Simulation summary

Calculations on As2Se2S in R3m with r2SCAN with spin–orbit coupling (remark: The undoped crystal's own electrons and holes change the coefficient by 10 μV/K or more up to 10¹⁸ per cm³ at 600 K and up to 10¹⁹ at 900 K, and the second set's often at heavier doping and lower temperature too. Those values hang on the gap, and on giving electrons and holes the same relaxation time. r2SCAN usually makes a gap too narrow. HSE06 gives these bands a gap of 0.97 eV) yield an undoped electrical conductivity over relaxation time along the a axis at 600 K of 0.014 ×10¹⁸ per Ω m s, an undoped electrical conductivity over relaxation time along the a axis at 900 K of 0.29 ×10¹⁸ per Ω m s, a c-axis electrical conductivity per relaxation time σ/τ of the undoped material at 600 K of 0.0060 ×10¹⁸ per Ω m s and a c-axis electrical conductivity per relaxation time σ/τ of the undoped material at 900 K of 0.12 ×10¹⁸ per Ω m s. With r2SCAN+rVV10, we obtain for Ba2Ag2AsP in #187 a r.m.s. amplitude of thermal vibration of P along the c-axis at T = 298 K of 0.123 Å and a root mean square atomic displacement (P, ⊥ c, 298 K) of 0.086 Å.